Simulation summary

We ran r2SCANh on NaGaH4 in P2_1/c (remark: the crystal is unstable) and found that its mean ΔE for complete H2 loss is -0.13 eV per molecule.
We ran r²SCAN on MgBeH4 in Pnma and found that its mean ΔE for complete H2 loss is 0.54 eV per molecule and its maximum mass loss as H2 is 10.80 %.
When MgBe2H6 in C2/c is calculated with r2SCANh, the mean ΔE for complete H2 loss is 0.47 eV per molecule and the maximum mass loss as H2 is 12.50 %.
We ran r²SCAN on BeH2 in Pnma (remark: the crystal is unstable) and found that its mean ΔE for complete H2 loss is 0.18 eV per molecule.
When o-LiBH4 is calculated with r²SCAN, the mean ΔE for complete H2 loss is 0.88 eV per molecule and the maximum mass loss as H2 is 18.51 %.
We ran r²SCAN on NaAlH4 in Imma and found that its mean ΔE for complete H2 loss is 0.62 eV per molecule and its maximum mass loss as H2 is 7.47 %.
We ran r²SCAN on K12Ga5Ge7H41 in Pm and found that its mean ΔE for complete H2 loss is 0.40 eV per molecule and its maximum mass loss as H2 is 3.02 %.
When LaSc(BH4)6 in R32 is calculated with r2SCANh, the mean ΔE for complete H2 loss is 0.35 eV per molecule and the maximum mass loss as H2 is 8.86 %.
When InBH4 in Cmcm is calculated with r²SCAN (remark: the crystal is unstable), the mean ΔE for complete H2 loss is -0.02 eV per molecule.
When Mg2RhH5 in P4/nmm is calculated with r²SCAN, the mean ΔE for complete H2 loss is 0.71 eV per molecule and the maximum mass loss as H2 is 3.22 %.
When HfNiH3 in Cmcm is calculated with r²SCAN, the mean ΔE for complete H2 loss is 0.78 eV per molecule and the maximum mass loss as H2 is 1.26 %.